HSE06+D3(BJ) predicts that Bi4SeS3I4 in Pm (remark: doubtful: it includes the strain energy of another functional's geometry) has a ΔE$_{mix}$ vs. Pnma BiSI and Pnma BiSeI of 1.887 meV/atom.